DFT results

At the r2SCAN level, the 121Sb Mössbauer spectrum of CaMgAg2Sb2 [Pm] shows an average Mössbauer isomer shift (IS) referenced to InSb of 0.93 mm/s.
According to r2SCAN+rVV10, the 121Sb Mössbauer spectrum of CaMgSb2 [Pnma] has an average Mössbauer isomer shift (IS) referenced to InSb of -0.10 mm/s.
According to r2SCAN+rVV10, the Mössbauer signal from 121Sb nuclei in Y8GeSb5 [I-4] has an average Mössbauer isomer shift (IS) referenced to InSb of 1.66 mm/s.
According to r2SCAN, the Mössbauer signal from 121Sb nuclei in Ca2MnPd3Sb4 [P-4m2] has an average Mössbauer isomer shift (IS) referenced to InSb of 0.47 mm/s.
At the r2SCAN level, the 121Sb Mössbauer spectrum of NiIr3Sb8 [P2/m] shows an average Mössbauer isomer shift (IS) referenced to InSb of -0.05 mm/s.
According to r2SCAN, the Mössbauer signal from 121Sb nuclei in Ru6Cu3Sb8 [P-3m1] has an average Mössbauer isomer shift (IS) referenced to InSb of 0.71 mm/s.
At the r2SCAN level, the Mössbauer signal from 121Sb nuclei in Sr2Ni4SnSb3 [P-4m2] shows an average Mössbauer isomer shift (IS) referenced to InSb of 1.54 mm/s.
At the r2SCAN level, the Mössbauer signal from 121Sb nuclei in Sr2Pt4CuSb3 [P-4m2] shows an average Mössbauer isomer shift (IS) referenced to InSb of 1.76 mm/s.
At the r2SCAN+rVV10 level, the Mössbauer signal from 121Sb nuclei in KCd4Sb3 [R-3m] shows an average Mössbauer isomer shift (IS) referenced to InSb of 0.34 mm/s.
At the r2SCAN+rVV10 level, the Mössbauer signal from 121Sb nuclei in BaPd2Sb2 [I4/mmm] shows an average Mössbauer isomer shift (IS) referenced to InSb of 0.25 mm/s.
At the r2SCAN+rVV10 level, the 121Sb Mössbauer spectrum of La9Sb16Br3 [P63/m] shows an average Mössbauer isomer shift (IS) referenced to InSb of -0.65 mm/s.
According to r2SCAN, the Mössbauer signal from 121Sb nuclei in YScPd2Sb2 [Pm] has an average Mössbauer isomer shift (IS) referenced to InSb of 1.89 mm/s.